Calculated properties

Pb5S2SeTe2 in #44, (010) slab, 9.3 Å thin film by PBEsol -> surface energy 0.24 J/m2
TaNbN in #11, (001) slab, 10.8 Å thin film by optB88-vdW -> surface energy 3.14 J/m2